{"formula": "cesium rubidium mercury telluride CsRbHgTe", "sg": "#216", "xc": "DFT (r2SCAN)", "remark": "doubtful: two programs disagree under PBEsol", "extinction coefficient at 589 nm": 0.001}